Ga2BAl3N6 [#157] / DFT-PBE / hole conductivity effective mass (directional harmonic mean): 0.580 m_0 / ΔE_mix vs. P3m1 GaAlN2 and P3m1 BAlN2: -40.71 meV/atom
CdI2-type HfS2 / GLLB-SC / hole conductivity effective mass (directional harmonic mean): 0.703 m_0
SrPbZrTiO6 [#82] / DFT-PBEsol (remark: doubtful) / hole conductivity effective mass (directional harmonic mean): 1.248 m_0
SnTiO4 [#149] / LDA+U (remark: doubtful: it relaxed to a cell whose proportions differ from the given one's by over 8%) / hole conductivity effective mass (directional harmonic mean): 3.266 m_0
Al3InO6 [Pc] / DFT-PBEsol (remark: doubtful) / hole conductivity effective mass (directional harmonic mean): 2.551 m_0
WMo2S3Se3 [#8] / r2SCAN+rVV10 / hole conductivity effective mass (directional harmonic mean): 0.692 m_0
CuI [#156], 2D form, 4L / PBEsol+D3(BJ) / hole conductivity effective mass (directional harmonic mean): 0.488 m_0
In2BN3 [Cmc21] / DFT-PBEsol / hole conductivity effective mass (directional harmonic mean): 0.790 m_0 / ΔE_mix vs. P63mc InN and P63mc BN: 206.4 meV/atom
HfZrGeSiO8 [#82] / PW91 (remark: doubtful) / hole conductivity effective mass (directional harmonic mean): 1.566 m_0
Li3PSe2S2 [#42] / DFT (LDA) / hole conductivity effective mass (directional harmonic mean): 0.953 m_0 / polycrystalline shear modulus in the Voigt-Reuss-Hill approximation: 10.96 GPa / E_Hill: 29.77 GPa / maximum phonon frequency at Γ (simulation cell): 519.6 cm-1 / ΔE_mix vs. I-42m Li3PS4 and I-42m Li3PSe4: 4.229 meV/atom / Poisson's ratio (Hill): 0.358
ordered InSe0.75S0.25 [#12] / r2SCAN+D3(BJ) / hole conductivity effective mass (directional harmonic mean): 0.264 m_0
TaNbN2 [Pc] / DFT-PBEsol (remark: doubtful) / hole conductivity effective mass (directional harmonic mean): 0.175 m_0